alpha-anhydrous magnesium chloride, 2D sheet, N = 4 layers / revPBE+D3(BJ) / ionization potential: 8.00 eV
15R-ZnS (R3m), (11-20) surface, 3.8 Å film / DFT-r2SCAN / ionization potential: 6.37 eV [experimental value: ZnS (phase not stated): ionisation energy = 7.5 eV]
MoSSe (P6₃mc), 2D sheet, N = 2 layers / DFT-r2SCAN (remark: doubtful) / ionization potential: 6.05 eV
(112̄0) R8 germanium surface (R3̄), 12.3 Å layer with hydrogen surface passivation / DFT-PBEsol / ionization potential: 4.26 eV
hafnium(IV) oxide, thin film exposing the (100) face, t ≈ 8 Å, outermost O atoms replaced with Se / HSE06@PBE / ionization potential: 6.09 eV
(110) 3C-carborundum surface, 13.9 Å layer with hydrogen surface passivation / DFT-PBE / ionization potential: 5.06 eV
gallium monotelluride, Bi_{Te} center in a sheet, site fraction 1/18 / rSCAN / ionization potential: 5.36 eV
wulfenite (lead molybdenum oxide) (I4₁/a), (001) face, 6.2 Å thick film / r²SCAN+rVV10 / ionization potential: 7.35 eV